First-principles data

DFT (LDA) gives Ir3Ni4 [C2/m] a mean density of states in a window of roughly ±0.2 eV centred on E_F of 1.340 states/eV per atom.
r²SCAN+rVV10 predicts that Ta₂NiCl₁₂ [#2] has a net spin moment of 0.13 μ_B/atom.
r²SCAN+rVV10 gives PtHfS₃Te [#156] (uniaxial [0001] strain of +4.5%) a theoretical E_g^dir of 1.248 eV.
DFT-PBEsol predicts that SnNa₂MgTe₄ [#82] has a theoretical band gap of 1.22 eV.